Computed values

Formula & System & Method & Remark & ΔE_r for forming the adsorbed products from the non-interacting reactants [eV] \\
\hline
amorphous SiO2 with 4.1×10¹⁴ OH/cm² & reaction O-H* + SiH3(NiPr2) → O-SiH2(NiPr2)* + H2 (SiH3(NiPr2) = (diisopropylamino)silane), 1.45 nm² supercell & optB88-vdW//r2SCAN+rVV10 & not checked against measurements; one patch of a glass that a learned potential made; the gaseous product is hardly bound there; the slab has a lower form & -1.60 \\